First-principles data

Q: What does MACE-MPA-0 (machine-learned potential) give for Zr$_{3}$GaN (Cmcm, no. 63)?
A: The shear modulus (Hill average) is 76.26 GPa, the Young's modulus (Hill average) is 195.0 GPa, the Poisson's ratio (Hill average) is 0.278, the longitudinal speed of sound in a polycrystal is 5.964 km/s, the transverse speed of sound in a polycrystal is 3.305 km/s and the elastic Debye temperature is 426.3 K.